We ran HSE06 on r2SCAN geometries on an O atom (bonded to 2 In, 1 Ga and 1 Zn; 3.39 Å from the defect) (the higher in coupling of 2 such) at an O vacancy (charge 0; the missing O was bonded to 1 In, 1 Ga and 2 Zn; nearest metals In at 1.7 Å, Zn at 1.9 Å, Zn at 2.1 Å, Ga at 2.6 Å and In at 3.3 Å) in glassy InGaZnO4 (remark: such values missed their lab check; a learned potential made the glass) and found that its quadrupole coupling C_Q of ¹⁷O is 2.85 MHz.
When the reaction O-H* + Si2Cl6 → O-Si(SiCl3)Cl2* + HCl at a full inhibitor layer of (dimethylamino)trimethylsilane (bound by SiMe3(NMe2) + H* → SiC3H9* + C2H7N; 2.8 per nm²), less one molecule per cell, on a-SiO2 with an OH site density of 4.1 sites/nm² (1.45 nm² periodic slab model) is calculated with r2SCAN+rVV10 (remark: not checked against measurements; one patch of a glass that a learned potential made; the slab has a lower form), the transition-state energy (relative to the separated reactants) is 0.71 eV, the activation barrier (from the adsorbed state) is 1.28 eV, the shift of the transition-state energy by the inhibitor (inhibited less uninhibited surface, each at its best site) is 0.69 eV, the reaction energy (from the separated reactants to the adsorbed products) is -0.21 eV and the reaction energy (from the separated reactants to the separated products) is 0.11 eV.
When one Xe atom in a-C:H with 36 at.% H (modeled as C96H54) (at the minimum-energy site of one simulation cell, centre 2.94 Å from the closest atom of the guest-free glass, closest contact Xe···H = 2.96 Å) is calculated with r2SCAN on r2SCAN+rVV10 geometries (remark: not checked against measurements; the glass is a bond-switching model), the solution energy (from the free gas, negative if bound) is -0.03 eV.
We ran r2SCAN meta-GGA on cubic Al (Fm-3m) (stretched equally in all directions within (100), thickness unconstrained) and found that its strain normal to the plane (at 0.8% biaxial strain) is -0.7 %, its strain normal to the plane (at 2% biaxial strain) is -1.8 %, its strain normal to the plane (at 4% biaxial strain) is -3.6 %, its strain normal to the plane (at 6% biaxial strain) is -5.5 %, its strain normal to the plane (at 8% biaxial strain) is -7.4 % and its strain normal to the plane (at 9% biaxial strain) is -8.7 %.
We ran scalar-relativistic PBE0 on the Si + Sr system (two neutral atoms in free space) (CM-frame energies, classical scattering off the repulsive wall of the lowest electronic state found) (remark: not checked against measurements) and found that its momentum-transfer cross section (at 100 eV) is 3.98 Å², its momentum-transfer cross section (at 300 eV) is 2.25 Å², its momentum-transfer cross section (at 1000 eV) is 1.07 Å² and its momentum-transfer cross section (at 3000 eV) is 0.498 Å².
We ran r2SCAN+rVV10 on a shorted MIM capacitor with a wurtzite Al0.75Sc0.25N(0001) dielectric and Cu(111) electrodes (8 cation planes thick, ordered alloy with zigzag chains of the rarer cation, fcc Cu strained to fit the film, abrupt single-domain model, at the interface that the polarization points away from) (remark: not checked against measurements) and found that its distance from the film's outermost cations to the electrode's first plane is 2.49 Å, its buckling of the electrode's first plane is 0.32 Å, its Bader charge of the nearer half of the electrode is 2.80 e/nm², its mean Bader charge of the film's outermost N is -2.00 e and its greatest height of the film's N beyond its outermost cations is 0.67 Å.
We ran r2SCAN+rVV10 on initially clean monoclinic HfO2(-111) with 5.3 HCl per nm² adsorbed (in-plane supercell area: 1.31 nm2) (remark: a rebuilt layer, which a real surface needn't reach) and found that its shift of the vacuum level from the unmodified surface (against the potential deep in the slab) is 0.66 eV.
We ran r2SCAN+rVV10 on the band of the twist of NH2 bonded to two Si (mixed with the Mo-N stretch of N bonded to Mo and Si; Si-N stretch of N bonded to Mo and Si; the lower in wavenumber of 2 such; one mode per cell) at the reacting site after the step N-H* + MoF6 → N-MoF5* + HF on β-Si3N4(0001) (NH2: 6.0 nm⁻², NH: 6.0 nm⁻²) (slab model with a cell area of 1.5 nm²) (remark: the product may have lower forms) and found that its share of the named motion in the band is 29 %.
We ran transition-state theory on r2SCAN+rVV10 (no better than guessing on published processes) on the initial uptake of (2,4-dimethylpentadienyl)(ethylcyclopentadienyl)ruthenium after the inhibitor butanal (100 Pa; a full layer wherever it stays) on clean TiN(100) versus NH2/NH-terminated amorphous Si3N4 (4.3 and 4.3 nm⁻², respectively) (precursor gas at 10 Pa) (remark: this method missed its lab check on sticking probabilities; first steps on ideal surfaces, not a film's selectivity; one patch of a glass that a learned potential made; the slab has a lower form; this approach missed its lab check on selectivity; uptake on Si3N4 may be too low; uptake on TiN(100) may be too low) and found that its log10 of the uptake rate on TiN(100) over that on Si3N4 (250 °C) is -45.1 and its log10 of the uptake rate on TiN(100) over that on Si3N4 (350 °C) is -38.9.
When the reaction SiH4(g) → SiH3* + H* (dissociative adsorption) at the two atoms of one dimer (bare Si and bare Si) on otherwise Br-passivated Si(001)-2×1 surface (2.36 nm² simulation cell) is calculated with rev-vdW-DF2//r2SCAN+rVV10 (remark: r2SCAN+rVV10 missed its lab check on barriers), the activation barrier (from the adsorbed state) is 0.28 eV, the transition-state energy (relative to the separated reactants) is -0.24 eV, the reverse barrier is 1.91 eV and the overall barrier (largest rise from any state to a later one) is 0.28 eV.
We ran PBE0-D3(BJ) on r2SCAN+rVV10 geometries on the reaction Ti-O + H2 → Ti-H + H-O of one molecule with one Ti-O bond in TiO2 with an amorphous structure (for one 1.87 Å Ti–O bond chosen for its low-energy transition state, attacked Ti coordinated by 5 O, leaving O by 3 Ti, Ti–O–Ti angles 101° and 124° to that bond) (remark: barely checked against measurements; a learned potential made the glass; other bonds change too; probably about 0.2 eV too low, to judge by coupled cluster on molecules; the search is unsure in glasses with a metal; reducing the cations instead may be far more favourable; includes the molecule's move from another atom, where it may react more easily; the attacked bond doesn't fully break) and found that its activation barrier (from the molecule's lowest state beside the bond) is 0.48 eV.
When Si-Ge bond oxidation by H2O2 + HF in water (SiGe, cluster model Si(GeH3)(OH)2-GeH3) (stepwise oxidation mechanism, with 3 additional explicit waters, etchant as a preformed complex at 1 M) is calculated with LC-ωPBE-D3(BJ)/SMD//B3LYP-D4 (remark: this method missed its lab check), the Gibbs energy of the reactant complex relative to the separated reactants (25 °C) is 11.1 kJ/mol, the Gibbs energy of the first transition state relative to the separated reactants (Si-O forms and 3 H transfers, 25 °C) is 77.8 kJ/mol, the Gibbs energy of the intermediate relative to the separated reactants (adduct, 25 °C) is 56.2 kJ/mol, the Gibbs energy of the second transition state relative to the separated reactants (Ge-O forms, Si-Ge breaks, O-O breaks and H transfer, 25 °C) is 111.0 kJ/mol and the Gibbs energy of the product complex relative to the separated reactants (25 °C) is -457.0 kJ/mol.